{"compound": "Pb3O2(TeO3)", "space_group": "Cmc21", "method": "r2SCAN+rVV10", "nearest-neighbour Te–O distance [angstrom]": 1.86, "nearest-neighbour Pb–O distance [angstrom]": 2.18}
{"compound": "Au5Al3", "space_group": "P4/mmm", "method": "r²SCAN", "nearest-neighbour Au–Al distance [angstrom]": 2.71, "minimum Au–Au interatomic distance [angstrom]": 2.72}
{"compound": "ZnGa8Al6", "space_group": "P-3", "method": "r²SCAN", "nearest-neighbour Ga–Al distance [angstrom]": 2.62, "nearest-neighbour Zn–Al distance [angstrom]": 2.63}
{"compound": "Ac2CuPdO6", "space_group": "P21/c", "method": "r2SCAN+U", "nearest-neighbour Cu–O distance [angstrom]": 1.98, "nearest-neighbour Pd–O distance [angstrom]": 2.01, "nearest-neighbour Ac–O distance [angstrom]": 2.54}
{"compound": "FeCo2Zn", "space_group": "P4/mmm", "method": "r²SCAN", "nearest-neighbour Fe–Co distance [angstrom]": 2.43, "nearest-neighbour Co–Zn distance [angstrom]": 2.50}
{"compound": "Ti4Mn", "space_group": "I4/m", "method": "r²SCAN", "nearest-neighbour Ti–Mn distance [angstrom]": 2.54}
{"compound": "CsCoZrSe3", "space_group": "P21/m", "method": "r2SCAN+rVV10", "nearest-neighbour Co–Se distance [angstrom]": 2.41, "nearest-neighbour Zr–Se distance [angstrom]": 2.64, "nearest-neighbour Cs–Se distance [angstrom]": 3.50}
{"compound": "Rb3CaCd2F9", "space_group": "P-3m1", "method": "r²SCAN", "nearest-neighbour Cd–F distance [angstrom]": 2.21, "nearest-neighbour Ca–F distance [angstrom]": 2.22, "nearest-neighbour Rb–F distance [angstrom]": 3.09}
{"compound": "Rb2FeSnBr6", "space_group": "Immm", "method": "r2SCAN+U+rVV10", "nearest-neighbour Fe–Br distance [angstrom]": 2.60, "nearest-neighbour Sn–Br distance [angstrom]": 2.88, "nearest-neighbour Rb–Br distance [angstrom]": 3.87}
{"compound": "RbPuNbO6", "space_group": "C2", "method": "r²SCAN", "nearest-neighbour Pu–O distance [angstrom]": 1.82, "nearest-neighbour Nb–O distance [angstrom]": 1.84, "nearest-neighbour Rb–O distance [angstrom]": 2.89}
{"compound": "ZrNiBN", "space_group": "P4/nmm", "method": "r²SCAN", "nearest-neighbour B–N distance [angstrom]": 1.49, "nearest-neighbour Ni–B distance [angstrom]": 2.07, "nearest-neighbour Zr–N distance [angstrom]": 2.22}
{"compound": "La8AgGa2", "space_group": "C2/m", "method": "r²SCAN", "nearest-neighbour La–Ag distance [angstrom]": 3.12, "nearest-neighbour La–Ga distance [angstrom]": 3.18}